Computed values

At the DFT (PBEsol) level, the band of the rock of OH2 bonded to Al (3 modes per cell) on AlN(0001), with OH on three in four of the top Al atoms and H2O on the rest (1.0 nm² cell) (remark: not checked against measurements; the slab has an unscreened polarization field; rough, from few k-points) shows a sum of the two in-plane components of the infrared intensity per cell of 1000 km/mol. At the r2SCAN + T-matrix and Boltzmann transport level, Mo on Ga's site in wurtzite GaN (space group P63mc) (charge +3, no free-carrier scattering, 1e20 defects/cm³, 300 K, relaxation-time approximation) (remark: this method missed its lab check on dopants that give free carriers; the defect's scattering is probably a little low) shows an upper cutoff frequency for 50% of the cumulative phonon thermal conductivity of 2.0 THz and a phonon mean-free-path threshold below which 50% of heat conduction occurs of 980 nm. At the ωB97M-V//ωB97X-D3(BJ) level, gaseous SiH3OO (name: silylperoxyl radical) shows an anion relaxation energy, E(rearranged minimum) − E(neutral geometry) of -1.44 eV. At the r2SCAN+rVV10 level, the reaction CoCp2 → C10H9Co* + H* (by C-H scission; CoCp2 = bis(cyclopentadienyl)cobalt) on bare Ru(0001) (1.01 nm² cell) (remark: this method missed its lab check on barriers) shows a transition-state energy relative to the adsorbed state of 0.31 eV and a ΔETS (vs. separated reactants) of -1.61 eV. At the harmonic transition-state theory on rev-vdW-DF2 level, the reaction Al(CH3CH(CH2)CH3)* + H* → Al* + CH3CH(CH3)CH3* on Al-terminated RuAl(100) (remark: this method missed its lab check on barriers; a lower minimum lies just before the saddle) shows a common logarithm of the rate constant of the forward reaction in s⁻¹ per site, at 200 °C and unit coverages of -0.9, a common logarithm of the rate constant of the forward reaction in s⁻¹ per site, at 300 °C and unit coverages of 1.6 and a common logarithm of the rate constant of the forward reaction in s⁻¹ per site, at 400 °C and unit coverages of 3.4. At the transition-state theory on r2SCAN+rVV10 level, the reaction Ru(dmbd)(CO)3 → Ru(dmbd)(CO)2* + CO* (Ru(dmbd)(CO)3 = tricarbonyl(2,3-dimethylbutadiene)ruthenium) at a full inhibitor layer of acetic acid (bound by AcOH → C2H3O2* + ½ H2; 5.6 per nm²), less one molecule per cell, on clean TiN (100) facet (surface cell area 1.78 nm², p = 10 Pa) (remark: not checked against measurements; its electronic state is in doubt; no saddle was found; the product can fall back, so it assumes a further step that takes 1 s; the products lie above the transition state; with estimated vibrations) shows a log10(r_net / s⁻¹) per site at 150 °C, competing reactions neglected of -15.9, a log10(r_net / s⁻¹) per site at 250 °C, competing reactions neglected of -16.0 and a log10(r_net / s⁻¹) per site at 350 °C, competing reactions neglected of -16.0. According to DFT (LDA), polar orthorhombic (Pca21) ZrO2 with Sc on 3.12% of the cation sites and Cl on 1.56% of the anion sites (stress-free, one quasi-random Zr31ScO63Cl cell, single domain, axis 1 the long one and 3 along the polarization as counted from fluorite) (remark: not checked against measurements) has a 33 component of the piezoelectric strain tensor d of -3.8 pm/V, a 31 component of the piezoelectric strain tensor d of -0.9 pm/V, a 32 component of the piezoelectric strain tensor d of -3.0 pm/V, a 15 component of the piezoelectric strain tensor d of -2.4 pm/V, a 24 component of the piezoelectric strain tensor d of 8.9 pm/V and a thin-film piezoelectric coefficient d33,f along c, substrate-clamped of -5.14 pm/V. At the DLPNO-CCSD(T)/CBS//B3LYP-D4 plus ωB97M-V/SMD solvation level, the aqueous cleavage of the Si-Cl bond of Si(OSiH3)(OH)2-Cl (a cluster model of SiO2 with leftover Cl) by F⁻ (3 additional explicit water molecules, 1 M etchant, associative mechanism) (remark: this method missed its lab check; the change with temperature is unreliable) shows a log10 of the per-bond transition state theory rate in s⁻¹ at 80 °C in 1 M etchant of 6.6.